Calculated properties

a free-standing (011) film of 8 cation layers cut from polar orthorhombic (Pca21) Hf0.5Zr0.5O2, polar axis c, Hf and Zr in alternate planes, with 2 H2O taken up on each face per 37 Å² cell; r2SCAN+rVV10 (remark: not checked against measurements; it may have no barrier to the lower form; only metastable); average bond length in cation layer 7 from the positive polar surface 2.127 angstrom; average bond length in cation layer 8 from the positive polar surface 2.125 angstrom